With r2SCAN+rVV10, we obtain for Sn17In2 (P1, no. 1) a frequency of the softest optical mode at the Brillouin-zone center of 18 1/cm and a highest phonon frequency at Γ with the non-analytical term correction of 199 1/cm. With DD-r2SCANH with spin-orbit coupling, we obtain for NbTa2N3S3 (P-1, no. 2) a calculated bandgap of 1.49 eV. Calculations on LiAlC2N4 (C2/m, no. 12) with LDA yield a V/N of 9.3 Å3/atom. With r2SCAN, we obtain for TlC4N3 (P-1, no. 2) a calculated density of 3.23 g/cm3, a decomposition energy (negative if stable) of 387 meV per atom and a cohesive energy Ec of 5.48 eV/atom. Calculations on TlPtZrLi (F-43m, no. 216) with r2SCAN+rVV10 yield a V/N of 17.4 Å3/atom. Calculations on Y2RuGe2 (C2/m) with r2SCAN yield an rms electron velocity at the Fermi level of 2.51 10⁵ m/s. With r2SCAN, we obtain for TaBiSr2O6 (P2_1/c, no. 14) a me* of 0.58 mₑ. Calculations on SrBa (Pm-3m, no. 221) with r2SCAN yield a net spin moment of 0.00 μ_B/atom. Calculations on LiSrHF2 (P4/mmm) with r2SCAN yield a calculated minimum direct band gap of 3.92 eV. Calculations on AlKTe2 (I4/mcm, no. 140) with r2SCAN+rVV10 yield a calculated density of 4.21 g/cm3 and a cohesive energy Ec of 3.37 eV/atom. With r2SCAN+rVV10, we obtain for CdPbI4 (C2/m, no. 12) a me* of 0.46 mₑ. Calculations on GaSb (I-4m2) with r2SCAN yield a V/N of 23.4 Å3/atom. With HSE06, we obtain for Na3SbSe3 (P213) a calculated minimum direct band gap of 2.79 eV. Calculations on Ge4Te2IBr3 (R3m, no. 160) with r2SCAN+rVV10 yield a V/N of 29.0 Å3/atom. Calculations on Ba(SCN)2 (I4cm) with r2SCAN yield a net spin moment of 0.00 μ_B/atom. With r2SCAN, we obtain for rutile-type SiO2 a low-frequency dielectric constant of 10.6. Measurements on SiO2 (amorphous, silica glass) find a static permittivity of 3.8 (298 K).